## substrate-free Hf<sub>0.5</sub>Zr<sub>0.5</sub>O<sub>2</sub> film 2 cation layers thick, cut parallel to the (-111) plane of the monoclinic P21/c crystal, alternating Hf/Zr layers, 4 substitution(s) of 2 F for one O per 44 Å² cell on each side
r2SCAN+rVV10 results
remark: not checked against measurements; it may have no barrier to the lower form; only metastable
surface stress along the cell's 6.73 Å edge (positive if tensile): -0.94 N/m
surface stress perpendicular to the cell's 6.73 Å edge (positive if tensile): -2.85 N/m
magnitude of the shear surface stress along the cell's 6.73 Å edge: 0.18 N/m